Simulation summary

r²SCAN+SOC gives C22H22N6O4 [P-1] a spin splitting of the valence band of 0.00 meV, a valence-band spin-splitting coefficient α of 0.00 eV Å, a conduction-band spin splitting Δc of 0.00 meV and a conduction-band spin-splitting coefficient α of 0.00 eV Å.
r²SCAN predicts that La₂CoCuGa [P2₁/m, monoclinic] has a La 5d PDOS per atom integrated over occupied states of 2.3, a La 5d-band center vs. EF (occupied states) of -1.77 eV, a La 4f PDOS per atom integrated over occupied states of 0.2, a La 4f-band center vs. EF (occupied states) of -1.40 eV, a Co 3d PDOS per atom integrated over occupied states of 7.8 and a Co 3d-band center vs. EF (occupied states) of -2.14 eV.
r²SCAN predicts that Sr₂NiPd₃Sb₄ [P4̄m2, tetragonal] has a DOS at EF of 0.46 per eV per atom.
r²SCAN predicts that CaCoAs2 [P4/nmm] has a V/N of 19.0 Å³/atom.